Crystal; System; Method; Remark; Result
CHCHCCHC* → CHCCHC* + CH* on Rh(100); -; optB88-vdW//rev-vdW-DF2; the same calculation in rev-vdW-DF2 missed its lab check; activation barrier relative to the adsorbed reactant 1.14 eV
the reaction Al(C2H5)3* → Al(C2H5)2* + C2H5* on Al/Rh-terminated RhAl(110) precovered with 15.8 Al per nm²; 1.01 nm² cell; optB88-vdW//rev-vdW-DF2; "the same calculation in rev-vdW-DF2 missed its lab check on clean surfaces' barriers; the surface itself rearranges; the top lies below the separated reactants or products"; "activation barrier relative to the adsorbed reactant -0.01 eV; TS energy vs. gas-phase reactant -1.48 eV; transition-state energy relative to that on the clean surface, both referenced to the gas phase -0.06 eV"
the reaction HfH(NH2)Cl2* → Hf(NH2)Cl2* + H* on Hf/N-terminated HfN(100); -; optB88-vdW//rev-vdW-DF2; the same calculation in rev-vdW-DF2 missed its lab check; activation barrier relative to the adsorbed reactant 1.50 eV
the reaction Al(C2H5)Cl* → AlCl* + C2H5* on Al/Cu-terminated θ-CuAl2(101); -; optB88-vdW//rev-vdW-DF2; the same calculation in rev-vdW-DF2 missed its lab check; activation barrier relative to the adsorbed reactant 0.82 eV
the reaction CH3C(CH)NCCHN* → CH2C(CH)NCCHN* + H* on Co/Si-terminated CoSi2(110); -; optB88-vdW//rev-vdW-DF2; the same calculation in rev-vdW-DF2 missed its lab check; activation barrier relative to the adsorbed reactant 1.01 eV
the reaction TiF4* → TiF3* + F* on Al-terminated Al3Ti(110) precovered with 17.1 Al per nm²; 1.4 nm² cell; optB88-vdW//rev-vdW-DF2; "the same calculation in rev-vdW-DF2 missed its lab check on clean surfaces' barriers; a structure isn't fully relaxed; DFT didn't follow the whole path"; "activation barrier relative to the adsorbed reactant 0.09 eV; TS energy vs. gas-phase reactant -0.50 eV"
reaction Al(CH3CH(CH2)CH3)3* → Al(CH3CH(CH2)CH3)2* + CH3CH(CH2)CH3* on Al-terminated RuAl(100) precovered with 1.9 (EtCp) per nm²; 1.61 nm² cell; RPBE//rev-vdW-DF2; "the layer rearranges into a lower form than its reference; counts from the reactant's rearranged layer; the top may be too high, as its layer is in a higher form than the reactant's; the search may have missed a lower arrangement of the layer; the reactant is unbound in this method, so this means little"; activation barrier relative to the adsorbed reactant 1.62 eV
CH2NH2* → CH2NH* + H* step on Al-terminated D0₂₃-ZrAl3(110); -; optB88-vdW//rev-vdW-DF2; the same calculation in rev-vdW-DF2 missed its lab check; activation barrier relative to the adsorbed reactant 1.42 eV